Crystal	Space group	Theory	Result
Ba2Au3InGe4	P-4m2, tetragonal	r2SCAN	states at Fermi level with spin-orbit coupling 0.32 per eV per atom
Mg6AuZn5	P2/m, monoclinic	r2SCAN	states at Fermi level with spin-orbit coupling 0.27 per eV per atom
Sc5Hf3As8	R-3m, rhombohedral	r2SCAN	states at Fermi level with spin-orbit coupling 0.32 per eV per atom
NiIr3Ga3	Cmmm, orthorhombic	r2SCAN	states at Fermi level with spin-orbit coupling 0.46 per eV per atom
Ca4InSb	P4/mmm	r2SCAN	states at Fermi level with spin-orbit coupling 0.12 per eV per atom
CaPt3Si2	C2/m, monoclinic	r2SCAN	states at Fermi level with spin-orbit coupling 0.35 per eV per atom; cohesive energy with spin-orbit coupling 5.43 eV/atom
Cs7Au5H2	Immm, orthorhombic	r2SCAN	states at Fermi level with spin-orbit coupling 0.52 per eV per atom
Ba7AgBi2O2	I4/mmm, tetragonal	r2SCAN+rVV10	states at Fermi level with spin-orbit coupling 0.16 per eV per atom
MgPtSn	Pnma, orthorhombic	r2SCAN	states at Fermi level with spin-orbit coupling 0.25 per eV per atom
CuSbTeO6	P-31c, trigonal	r2SCAN	states at Fermi level with spin-orbit coupling 0.22 per eV per atom
CrNiPt2	I4/mmm, tetragonal	r2SCAN	states at Fermi level with spin-orbit coupling 0.95 per eV per atom; cohesive energy with spin-orbit coupling 4.88 eV/atom
La2AuGa12	P4/nbm, tetragonal	r2SCAN	states at Fermi level with spin-orbit coupling 0.28 per eV per atom
PtCu3Au4	C2/m, monoclinic	r2SCAN	states at Fermi level with spin-orbit coupling 0.29 per eV per atom
Rh5AuAl4	P4/mmm, tetragonal	r2SCAN	states at Fermi level with spin-orbit coupling 0.30 per eV per atom
Mg6RhSb2	P-62m, hexagonal	r2SCAN	states at Fermi level with spin-orbit coupling 0.36 per eV per atom
FeNb4Te4	Pbam, orthorhombic	r2SCAN+rVV10	states at Fermi level with spin-orbit coupling 0.47 per eV per atom
Ca2MgPt4Al3	P-4m2	r2SCAN	states at Fermi level with spin-orbit coupling 0.37 per eV per atom; cohesive energy with spin-orbit coupling 4.74 eV/atom
Ta5VRu6	Immm, orthorhombic	r2SCAN	states at Fermi level with spin-orbit coupling 0.60 per eV per atom; cohesive energy with spin-orbit coupling 6.97 eV/atom
Sr6Zn2Sn	Immm, orthorhombic	r2SCAN	states at Fermi level with spin-orbit coupling 0.57 per eV per atom
Hf2NbBi	P4/mmm	r2SCAN	states at Fermi level with spin-orbit coupling 0.60 per eV per atom
Ta4Nb3Re	P4/mmm, tetragonal	r2SCAN	states at Fermi level with spin-orbit coupling 1.01 per eV per atom
Ti6Pd5Pt	Cmmm, orthorhombic	r2SCAN	states at Fermi level with spin-orbit coupling 0.78 per eV per atom
AuZn2Sn	Cm, monoclinic	r2SCAN	states at Fermi level with spin-orbit coupling 0.32 per eV per atom
Sc3FeGa3Sn2	P-62m, hexagonal	r2SCAN	states at Fermi level with spin-orbit coupling 0.15 per eV per atom